formula & symmetry & system & method & remark & result & measured \\
\hline
manganese diselenide & R$\bar{3}$m & - & rev-vdW-DF2 & - & ρ 5.822 g/cm3; average nearest-neighbor distance ⟨d$_{NN}$⟩ 2.456 angstrom; a-axis lattice constant 3.449 angstrom; lattice constant c 35.37 angstrom; mean bond length between the Se site and its 3 nearest neighbours 2.457 angstrom & - \\
BaPb$_5$ZrO$_8$ & Immm & - & HSE06 & - & ρ 8.349 g/cm3; average nearest-neighbor distance ⟨d$_{NN}$⟩ 2.374 angstrom; a-axis lattice constant 7.228 angstrom; b 7.392 angstrom; lattice constant c 10.37 angstrom; mean bond length between the Pb site and its 6 nearest neighbours 2.608 angstrom & - \\
BaSr$_2$Zn$_4$ & Immm & - & r2SCAN & - & ρ 4.531 g/cm3; average nearest-neighbor distance ⟨d$_{NN}$⟩ 2.961 angstrom; a-axis lattice constant 4.501 angstrom; b 4.625 angstrom; lattice constant c 20.22 angstrom; Zn-site bond distance averaged over the first neighbor shell 2.678 angstrom & - \\
NaTe & Pbam & - & HSE06 & - & ρ 4.333 g/cm3; average nearest-neighbor distance ⟨d$_{NN}$⟩ 3.032 angstrom; a-axis lattice constant 4.795 angstrom; b 10.87 angstrom; lattice constant c 4.428 angstrom; mean bond length between the Na site and its 11 nearest neighbours 3.420 angstrom & - \\
PuCo2 & Fd-3m & - & PBEsol & doubtful & ρ 14.52 g/cm3; average nearest-neighbor distance ⟨d$_{NN}$⟩ 2.587 angstrom; a-axis lattice constant 6.918 angstrom; mean bond length between the Co site and its 6 nearest neighbours 2.446 angstrom & density = 13.35 g/cm³ (Cu2Mg type, X-ray), a = 7.061 Å (MgCu2 type) \\
KHCl$_2$ & R$\bar{3}$m & - & r2SCAN+rVV10 & - & ρ 1.549 g/cm3; average nearest-neighbor distance ⟨d$_{NN}$⟩ 1.941 angstrom; a-axis lattice constant 4.792 angstrom; lattice constant c 17.94 angstrom; shortest K nearest-neighbor distance 3.120 angstrom & - \\
BaSiN$_2$ & I$\bar{4}$2d & - & HSE06 & - & ρ 5.615 g/cm3; average nearest-neighbor distance ⟨d$_{NN}$⟩ 2.008 angstrom; a-axis lattice constant 5.513 angstrom; lattice constant c 7.528 angstrom; mean bond length between the Ba site and its 4 nearest neighbours 2.804 angstrom & - \\
NaTaO$_2$ & P6$_3$/mmc & - & PBEsol & - & ρ 9.048 g/cm3; average nearest-neighbor distance ⟨d$_{NN}$⟩ 2.188 angstrom; a-axis lattice constant 2.939 angstrom; lattice constant c 11.58 angstrom; mean bond length between the Na site and its 6 nearest neighbours 2.323 angstrom & - \\
Ru4PtRh3Co6 & Pm & - & PBEsol & - & ρ 11.96 g/cm3; average nearest-neighbor distance ⟨d$_{NN}$⟩ 2.532 angstrom; a-axis lattice constant 4.548 angstrom; b 2.627 angstrom; lattice constant c 14.74 angstrom; conventional unit cell angle β 95.88 ° & - \\
SbTl$_3$ & Pm$\bar{3}$m & - & PBEsol & - & ρ 10.66 g/cm3; average nearest-neighbor distance ⟨d$_{NN}$⟩ 3.433 angstrom; a-axis lattice constant 4.856 angstrom; mean bond length between the Sb site and its 12 nearest neighbours 3.433 angstrom & - \\
SnWS2Se2 & P-3m1 & - & rev-vdW-DF2 & - & ρ 6.681 g/cm3; average nearest-neighbor distance ⟨d$_{NN}$⟩ 2.571 angstrom; a-axis lattice constant 3.536 angstrom; lattice constant c 12.04 angstrom; mean bond length between the W site and its 6 nearest neighbours 2.584 angstrom & - \\
HfMnRhNi & P$\bar{4}$2m & - & PBEsol & - & ρ 11.38 g/cm3; average nearest-neighbor distance ⟨d$_{NN}$⟩ 2.626 angstrom; a-axis lattice constant 6.346 angstrom; lattice constant c 5.723 angstrom; mean bond length between the Ni site and its 14 nearest neighbours 2.837 angstrom & - \\
FeSbP & Pmn2$_1$ & - & r2SCAN & - & ρ 7.164 g/cm3; average nearest-neighbor distance ⟨d$_{NN}$⟩ 2.351 angstrom; a-axis lattice constant 2.976 angstrom; b 5.348 angstrom; lattice constant c 6.075 angstrom; mean bond length between the Fe site and its 6 nearest neighbours 2.415 angstrom & - \\
Ti4Mo5Al & P4/mmm & - & PBEsol & - & ρ 7.604 g/cm3; average nearest-neighbor distance ⟨d$_{NN}$⟩ 2.700 angstrom; a-axis lattice constant 3.212 angstrom; lattice constant c 14.78 angstrom; mean bond length between the Mo site and its 8 nearest neighbours 2.710 angstrom & - \\
GdSc$_2$ZnN & P4/mmm & - & PBEsol & - & ρ 5.948 g/cm3; average nearest-neighbor distance ⟨d$_{NN}$⟩ 2.410 angstrom; a-axis lattice constant 4.387 angstrom; lattice constant c 4.737 angstrom; mean bond length between the Gd site and its 2 nearest neighbours 2.368 angstrom & - \\
Zn$_2$Sc$_3$AlO$_8$ & R$\bar{3}$m & - & r2SCAN & - & ρ 4.403 g/cm3; average nearest-neighbor distance ⟨d$_{NN}$⟩ 1.987 angstrom; a-axis lattice constant 6.121 angstrom; lattice constant c 14.66 angstrom; mean bond length between the Sc site and its 6 nearest neighbours 2.098 angstrom & - \\
Mn$_{14}$RuCo & P4/mmm & - & PBEsol & - & ρ 9.155 g/cm3; average nearest-neighbor distance ⟨d$_{NN}$⟩ 2.427 angstrom; a-axis lattice constant 4.919 angstrom; lattice constant c 6.965 angstrom; mean bond length between the Ru site and its 12 nearest neighbours 2.494 angstrom & - \\
ordered MgS$_{0.25}$Te$_{0.75}$ & P3m1 & - & PBEsol & - & ρ 3.501 g/cm3; average nearest-neighbor distance ⟨d$_{NN}$⟩ 2.647 angstrom; a-axis lattice constant 4.422 angstrom; lattice constant c 14.35 angstrom; mean bond length between the Mg site and its 4 nearest neighbours 2.708 angstrom & - \\
HfTa$_2$Mn$_3$ & I4/mmm & ordered I4/mmm structure with 67% unlike-atom pairs & PBEsol & - & ρ 13.65 g/cm3; average nearest-neighbor distance ⟨d$_{NN}$⟩ 2.638 angstrom; a-axis lattice constant 4.323 angstrom; lattice constant c 18.36 angstrom & - \\
TiNiPt$_2$AlGa & Pmm2 & ordered Pmm2 structure with 50% unlike-atom pairs & r2SCAN & - & ρ 11.59 g/cm3; average nearest-neighbor distance ⟨d$_{NN}$⟩ 2.573 angstrom; a-axis lattice constant 3.820 angstrom; b 3.947 angstrom; lattice constant c 22.55 angstrom & - \\
Sr$_2$CaIrS$_6$ & P2$_1$/c & - & r2SCAN & - & ρ 4.397 g/cm3; average nearest-neighbor distance ⟨d$_{NN}$⟩ 2.489 angstrom; a-axis lattice constant 5.704 angstrom; b 7.669 angstrom; lattice constant c 11.47 angstrom; conventional unit cell angle β 115.5 ° & - \\
CrCoAl & I4mm & - & r2SCAN & - & ρ 6.628 g/cm3; average nearest-neighbor distance ⟨d$_{NN}$⟩ 2.427 angstrom; a-axis lattice constant 2.647 angstrom; lattice constant c 9.863 angstrom; mean bond length between the Co site and its 13 nearest neighbours 2.569 angstrom & - \\
Zr$_3$Pd & Pm$\bar{3}$n & - & r2SCAN & - & ρ 7.700 g/cm3; average nearest-neighbor distance ⟨d$_{NN}$⟩ 2.817 angstrom; a-axis lattice constant 5.473 angstrom; mean bond length between the Zr site and its 14 nearest neighbours 3.180 angstrom & - \\
MnCoP2 & P4/mmm & at 6 GPa & r2SCAN & - & ρ 7.075 g/cm3; average nearest-neighbor distance ⟨d$_{NN}$⟩ 2.378 angstrom; mean bond length between the P site and its 2 nearest neighbours 2.378 angstrom & - \\
Ag3Cu3Ga2 & Pmmm & - & r2SCAN & - & ρ 9.297 g/cm3; average nearest-neighbor distance ⟨d$_{NN}$⟩ 2.659 angstrom; a-axis lattice constant 3.652 angstrom; b 4.015 angstrom; lattice constant c 7.963 angstrom; mean bond length between the Ag site and its 12 nearest neighbours 2.761 angstrom & - \\
CaAgBi & P-6m2 & - & r2SCAN & - & ρ 7.182 g/cm3; average nearest-neighbor distance ⟨d$_{NN}$⟩ 2.984 angstrom; a-axis lattice constant 4.812 angstrom; lattice constant c 12.35 angstrom; mean bond length between the Bi site and its 3 nearest neighbours 2.805 angstrom & - \\
La$_2$PdCuSb$_2$O$_2$ & P$\bar{4}$m2 & - & r2SCAN & - & ρ 7.345 g/cm3; average nearest-neighbor distance ⟨d$_{NN}$⟩ 2.510 angstrom; a-axis lattice constant 4.270 angstrom; lattice constant c 8.970 angstrom; mean bond length between the Cu site and its 8 nearest neighbours 2.812 angstrom & - \\
Ca$_3$NiO$_4$ & R$\bar{3}$c & - & r2SCAN & - & ρ 3.849 g/cm3; average nearest-neighbor distance ⟨d$_{NN}$⟩ 2.092 angstrom; a-axis lattice constant 7.110 angstrom; lattice constant c 14.36 angstrom; mean bond length between the Ca site and its 7 nearest neighbours 2.477 angstrom & - \\
PbSn$_4$HgSe$_6$ & P2/m & - & r2SCAN & - & ρ 6.940 g/cm3; average nearest-neighbor distance ⟨d$_{NN}$⟩ 2.963 angstrom; a-axis lattice constant 7.362 angstrom; b 4.246 angstrom; lattice constant c 10.38 angstrom; conventional unit cell angle β 90.91 ° & - \\
CaLaAgSe$_3$ & P2$_1$/m & - & r2SCAN & - & ρ 5.338 g/cm3; average nearest-neighbor distance ⟨d$_{NN}$⟩ 2.849 angstrom; a-axis lattice constant 8.565 angstrom; b 4.188 angstrom; lattice constant c 9.266 angstrom; conventional unit cell angle β 101.3 ° & - \\
Tl$_2$CdTiS$_4$ & I$\bar{4}$2m & - & r2SCAN & - & ρ 5.749 g/cm3; average nearest-neighbor distance ⟨d$_{NN}$⟩ 2.555 angstrom; a-axis lattice constant 7.917 angstrom; lattice constant c 6.425 angstrom; mean bond length between the Ti site and its 4 nearest neighbours 2.286 angstrom & - \\
Ag$_2$Cu$_4$Au$_3$Sn$_3$ & P3m1 & - & PBEsol & - & ρ 11.72 g/cm3; average nearest-neighbor distance ⟨d$_{NN}$⟩ 2.686 angstrom; a-axis lattice constant 4.568 angstrom; lattice constant c 11.11 angstrom; mean bond length between the Au site and its 14 nearest neighbours 3.008 angstrom & - \\